MACE-MPA-0 (machine-learned potential) predicts that GaNi2As [Pmc21] has a shear modulus (Hill average) of 46.63 GPa and a Young's modulus (Hill average) of 122.4 GPa. MACE-MPA-0+D3(BJ) (machine-learned potential) gives ordered Sn0.5Si0.5O2 [C2221] a shear modulus (Hill average) of 13.53 GPa, a Young's modulus (Hill average) of 27.43 GPa, a Poisson's ratio (Hill average) of 0.014, a longitudinal speed of sound in a polycrystal of 2.739 km/s, a transverse speed of sound in a polycrystal of 1.923 km/s and an elastic Debye temperature of 246.9 K. PET-MAD-S 1.6+D3(BJ) (machine-learned potential) gives W4S7Te [Cm] a shear modulus (Hill average) of 34.50 GPa, a Young's modulus (Hill average) of 85.19 GPa and a Poisson's ratio (Hill average) of 0.234. PET-MAD-S 1.6 (machine-learned potential) gives ordered Al0.75Ga0.25P [P-43m] a shear modulus (Hill average) of 47.88 GPa, a Young's modulus (Hill average) of 119.6 GPa, a highest zone-centre vibration of the computed cell of 431.4 cm⁻¹, an energy of mixing from GaP and AlP in the F-43m structure of 0.594 meV/atom, a Poisson's ratio (Hill average) of 0.249 and a Vickers hardness (empirical estimate) of 7.230 GPa. r2SCAN gives Ge2N2O [Cmc21] a shear modulus (Hill average) of 65.78 GPa, a Young's modulus (Hill average) of 157.0 GPa, a Poisson's ratio (Hill average) of 0.193, a longitudinal speed of sound in a polycrystal of 6.164 km/s, a transverse speed of sound in a polycrystal of 3.800 km/s and an elastic Debye temperature of 520.4 K. PET-MAD-S 1.6 (machine-learned potential) predicts that Li2PdPt2SN8 [C2/m] has a shear modulus (Hill average) of 58.81 GPa, a Young's modulus (Hill average) of 154.1 GPa, a highest zone-centre vibration of the computed cell of 697.4 cm⁻¹ and an energy of mixing from Li2Pd3SN8 and Li2Pt3SN8 in the R-3m structure of -16.28 meV/atom. PET-MAD-S 1.6 (machine-learned potential) gives SnMgLi2Ge2 [R3m] a shear modulus (Hill average) of 29.48 GPa, a Young's modulus (Hill average) of 71.93 GPa, an elastic constant C11 of 80.56 GPa, an elastic constant C12 of 25.67 GPa, an elastic constant C13 of 20.48 GPa and an elastic constant C33 of 91.31 GPa. PET-OMAD-S+D3(BJ) (machine-learned potential) gives Sc3AlN4 [Pm-3m] a shear modulus (Hill average) of 176.1 GPa, a Young's modulus (Hill average) of 417.4 GPa, an energy of mixing from ScN and AlN in the Fm-3m structure of 130.9 meV/atom, a Poisson's ratio (Hill average) of 0.185, a longitudinal speed of sound in a polycrystal of 10.19 km/s and a transverse speed of sound in a polycrystal of 6.335 km/s.